Ti2Ta3Nb3C4 (P3m1), -1.5% uniaxial strain along [0001], other dimensions held by SCAN => theoretical band-gap energy 0.00 eV
Bi2Co3Cr3 (#187) by PBE => mean atomic volume 15.3 Å3/atom
SnCs4S4 (#215) by LDA => mean atomic volume 34.2 Å3/atom
MoW2Ta2N5 (#156), +2.4% biaxial strain in the (0001) plane by PBEsol (remark: doubtful) => E_strain 24.79 meV per atom
CaHfH6 (C2/m) by r2SCAN (remark: doubtful: it includes the strain energy of another functional's geometry) => E_f -0.41 eV atom⁻¹
Ni3Mn (#123), -1.6% uniaxial strain along [001] by PET-OMat-S (machine-learned potential) => E_strain 1.288 meV per atom, uniaxial stress (tension positive) -2.345 GPa
TaNb4C5 (C2/m) by r2SCAN => density ρ 9.056 g/cc, mean nearest-neighbour distance 2.222 Å, cell parameter a 10.51 Å, lattice constant b 3.165 Å, c lattice constant 7.760 Å, ∠(a, c) of the conventional cell 119.5 deg
marcasite-type RuP2 (Pnnm), +2% uniaxial strain along [100] by LDA (remark: without LO-TO splitting) => highest Γ-point phonon frequency 508 cm⁻¹
Fe4ZnCoO8 (#216) by PBE+U => largest on-site spin moment 4.300 μ_B
TaW3C2N2 (Pmm2), +2% biaxial strain in the (001) plane by PBEsol => distance from nitrogen to the furthest atom in its first coordination sphere 2.242 Å, relative change in the (001) interplanar spacing -1.027 %
MoW3O12 (#75), -1.5% biaxial strain in the (001) plane, other dimensions held by HSE06@PBE => theoretical minimum vertical band gap 2.496 eV
Fe2Li7CsO6 (#12) by PBE+U => net magnetization 0.00 Bohr magnetons per atom
CuCoFe2 (#10), +3.6% biaxial strain in the (001) plane, other dimensions held by LDA (VWN) => net magnetization 1.71 Bohr magnetons per atom
Sr2TiSnO6 (I4/m) by PBE (remark: doubtful: it includes the strain energy of another functional's geometry) => E_f -2.65 eV atom⁻¹
Ti2SeS (#44), -0.75% biaxial strain in the (100) plane by PBE (remark: doubtful) => average DOS within approximately ±0.2 eV of the Fermi level 0.209 states/eV per atom
AlGaN2 (#156), +0.75% biaxial strain in the (11-20) plane by LDA => directionally averaged hole effective mass (harmonic mean) 0.653 m0, E_strain 1.569 meV per atom, avg. in-plane stress (+ = tension) 3.110 GPa
Nb2CN (#123), -1% biaxial strain in the (001) plane by r2SCAN => average DOS within approximately ±0.2 eV of the Fermi level 0.417 states/eV per atom, average band velocity magnitude at E_F 8.069 10⁵ m/s, E_strain 5.041 meV per atom, avg. in-plane stress (+ = tension) -7.572 GPa
WVSe2Te2 (#187), on the lattice of TaWSe2Te2 by PBE => net magnetization 0.16 Bohr magnetons per atom
CrN (I4/mmm), +2% uniaxial strain along [001], other dimensions held by PBEsol => largest on-site spin moment 2.194 μ_B, E_strain 5.961 meV per atom, uniaxial stress (tension positive) 11.33 GPa [measured: unstrained CrN (NaCl type): ordered moment = 2.4 μB (for Cr, low temperature, neutron diffraction)]
LaCd4Ba (#216), +1.5% uniaxial strain along [001] by r2SCAN => average DOS within approximately ±0.2 eV of the Fermi level 0.625 states/eV per atom
VTiO3 (#148), +1% biaxial strain in the (0001) plane by PBE (remark: not the ground state) => mean atomic volume 10.4 Å3/atom
zinc-blende HfC by PBE => E_f -0.37 eV atom⁻¹ [measured: HfC (B1, Fm-3m): formation enthalpy = -230.3 kJ/mol, or -1.193 eV/atom (298 K)]
W4Se7S (Cm), -3% biaxial strain in the (001) plane, other dimensions held by PBE+D3(BJ) (remark: doubtful) => m_e* 0.40 m0
Hg3CdSe2Te2 (#6) by Stillinger-Weber (force field) => Voigt–Reuss–Hill shear modulus 18.13 GPa, VRH Young's modulus 48.16 GPa